First-principles data

When a (001)-oriented surface of Pt₃Rb₂S₄ in Fmmm (Rb-terminated, with 2 S beneath) is calculated with r2SCAN+rVV10, the γ_surf is 0.19 J/m^2.

When a (001)-oriented surface of C₆H₈Li₂O₄ in P1̄ (H-terminated, with H and 2 H beneath) is calculated with r2SCAN+rVV10, the γ_surf is 0.07 J/m^2.

When a (201̄)-oriented surface of Mo₂VS₄ in C2/m (S-terminated, with S and Mo beneath) is calculated with r2SCAN, the γ_surf is 0.48 J/m^2.

We ran r2SCAN on a (001)-oriented surface of AgDySe₂ in P2₁2₁2₁ (Se-terminated, with DyAg, Se and Se beneath) and found that its γ_surf is 0.52 J/m^2.

When a (001)-oriented surface of FeHfP in Pnma (Fe-terminated, with P beneath) is calculated with r2SCAN, the γ_surf is 1.98 J/m^2.

We ran r2SCAN on a (101̄0)-oriented surface of SrAs₂O₆ in P6₃/mcm (terminated by 2 O, with As beneath) and found that its γ_surf is 0.90 J/m^2.

We ran r2SCAN+U on a (010)-oriented surface of Mo₂Ba₅O₁₀ in Cc (terminated by a half layer of Ba₄O₂, with O beneath) and found that its γ_surf is 0.69 J/m^2.

We ran r2SCAN on a (010)-oriented surface of Zn₂Sr₆N in P2₁/c (Sr-terminated, with Sr beneath) and found that its γ_surf is 0.60 J/m^2.

When a (121)-oriented surface of orthorhombic yttrium orthoferrite in Pnma (O-terminated, with 2 O, O and O beneath) is calculated with r2SCAN+U, the γ_surf is 1.35 J/m^2.

We ran r2SCAN on a (110)-oriented surface of MgCs₃H₅ in I4/mcm (terminated by a half layer of Cs₂H₂, with Cs beneath) and found that its γ_surf is 0.28 J/m^2.

We ran r2SCAN on a (110)-oriented surface of Ru₂WMg in Fm3̄m (Ru2WMg-terminated, with Ru2WMg beneath) and found that its γ_surf is 2.64 J/m^2.

When a (010)-oriented surface of potassium erbium double sulfate in P2₁/c (O-terminated, with K beneath) is calculated with r2SCAN, the γ_surf is 0.22 J/m^2.

When a (101̄0)-oriented surface of CoSn-type InNi (terminated by a half layer of InNi, with In beneath) is calculated with r2SCAN, the γ_surf is 1.33 J/m^2.

We ran r2SCAN on a (010)-oriented surface of ZnCu₂SiSeS₃ in Cm (CuS-terminated, with ZnSiSeS beneath) and found that its γ_surf is 0.60 J/m^2.

We ran r2SCAN+rVV10 on the (001) surface of Rb2CuBr2Cl2 in Cmce (ending in Cl over Rb2CuBr2) and found that its γ_surf is 0.24 J/m^2.

When a (101̄0)-oriented surface of Ta₄SrO₁₁ in P6₃22 (terminated by 2 O, with 2 O and 2 Ta beneath) is calculated with r2SCAN, the γ_surf is 1.33 J/m^2.